Calculated properties

DFT-r2SCAN gives the rhombohedral Sc3S2(11-20) surface (R-3m) (7.1 Å thin film) a density of states N(E) averaged over approximately EF ± 0.2 eV of 0.844 states/eV per atom.
DFT-PBEsol predicts that the tetragonal CaRh2Al2(100) surface (P4/mbm) (3.7 Å thin film) has a density of states N(E) averaged over approximately EF ± 0.2 eV of 0.723 states/eV per atom.
DFT-HSE06 predicts that the C54-TiSi2(110) surface (8.2 Å thin film) has a density of states N(E) averaged over approximately EF ± 0.2 eV of 0.426 states/eV per atom.
DFT-HSE06 gives the tetragonal V4Al3(100) surface (I4/mmm) (7.8 Å thin film) a density of states N(E) averaged over approximately EF ± 0.2 eV of 0.484 states/eV per atom.
DFT-r2SCAN gives the orthorhombic TiCuB(001) surface (Cmcm) (7.5 Å thin film) a density of states N(E) averaged over approximately EF ± 0.2 eV of 0.494 states/eV per atom.
DFT-PBEsol predicts that the monoclinic BaO4(100) surface (C2/c) (4.9 Å thin film) has a density of states N(E) averaged over approximately EF ± 0.2 eV of 1.108 states/eV per atom.
r2SCAN+D4 gives the tetragonal La5Cu4Zn(110) surface (P4/mmm) (5.1 Å thin film) a density of states N(E) averaged over approximately EF ± 0.2 eV of 1.188 states/eV per atom.
DFT-PBEsol predicts that the tetragonal La2Rh2Pd(101) surface (P4/mbm) (3.4 Å thin film) has a density of states N(E) averaged over approximately EF ± 0.2 eV of 0.472 states/eV per atom.
HSE03 predicts that the cubic Cu3Si(111) surface (Pm-3m) (6.2 Å thin film) has a density of states N(E) averaged over approximately EF ± 0.2 eV of 0.249 states/eV per atom.
r2SCAN+rVV10 gives the monoclinic Ti3V2C5(010) surface (C2/m) (4.2 Å thin film) a density of states N(E) averaged over approximately EF ± 0.2 eV of 0.444 states/eV per atom.
DFT-HSE06 gives NbPt2Pd6 (C2/m) a density of states N(E) averaged over approximately EF ± 0.2 eV of 0.523 states/eV per atom.
rev-vdW-DF2 predicts that a nanosheet of orthorhombic OsOCl2 (Immm) (N = 2 layers) has a density of states N(E) averaged over approximately EF ± 0.2 eV of 0.223 states/eV per atom.
DFT-HSE06 gives the tetragonal ScV2Ga4(101) surface (I4/mmm) (4.0 Å thin film) a density of states N(E) averaged over approximately EF ± 0.2 eV of 0.561 states/eV per atom.
HISS predicts that tetragonal Cr2CoB2 (P4/mbm) has a density of states N(E) averaged over approximately EF ± 0.2 eV of 0.224 states/eV per atom, a spin polarization ratio near the Fermi energy of -2.02 % and a maximum local spin moment of 2.210 μ_B.
DFT (LDA) predicts that the monoclinic ZrTi5C6(010) surface (C2/m) (9.3 Å thin film) has a density of states N(E) averaged over approximately EF ± 0.2 eV of 0.388 states/eV per atom.
vdW-DF predicts that the tetragonal Mg4YPt2(001) surface (P42/mnm) (6.7 Å thin film) (remark: doubtful) has a density of states N(E) averaged over approximately EF ± 0.2 eV of 0.563 states/eV per atom.